{"formula": "CdNaCs2F6", "sg": "Fm-3m, No. 225", "case": "pressurized to 4 GPa", "xc": "HSE06", "remark": "doubtful: a missing or small moment may come from starting with too little spin, or none", "theoretical VBM–CBM gap [eV]": 0.00}
{"formula": "Ti2TaC3", "sg": "P-3m1", "xc": "HSE06", "theoretical VBM–CBM gap [eV]": 0.00}